Formula, Symmetry, Theory, Formation energy [eV per atom]
Hf₂TiGeO₈, "Cmmm, #65", r²SCAN, -3.2
In3AlP2Sb2, C2, PET-MAD-S 1.6+D3(BJ) (machine-learned potential), -0.3
MgZnHg₄S₆, "Cm, #8", r²SCAN, -0.6
NaPbTiBiO6, F-43m, rMS-RPBEl, -1.5
Ca4Ni4Pb, C2/m, r²SCAN, -0.2
Ag₄Sn, "C2/m, #12", r²SCAN+SOC, 0.0
V₂CoGa, "Ama2, #40", r²SCAN, -0.2
CsRbPtC₂, "P3m1, #156", MACE-MPA-0 (machine-learned potential), -0.1